Formula  Symmetry  System  Functional  Field gradient Vzz at Cl [10²¹ V/m²]  Asymmetry η of the gradient at Cl  Quadrupole coupling of ³⁵Cl [MHz]  Quadrupole resonance frequency of ³⁵Cl [MHz]
MnK₂Cl₅  P4/mmm  element: Cl  r2SCAN+U  14.30  0.23  28.24  14.24
Co(ClO2)(ClO4)Cl  P-1  element: Cl  r2SCAN+U  30.02  0.97  59.30  33.97